{"compound": "PdCu4In", "space_group": "F-43m, #216", "system": "point defect Ga_In, sublattice concentration 1/4", "method": "r2SCAN+SOC", "substitution energy [eV]": 0.4}
{"compound": "TiV5Mn4", "space_group": "P4/mmm", "method": "r²SCAN", "calculated band gap [eV]": 0.0}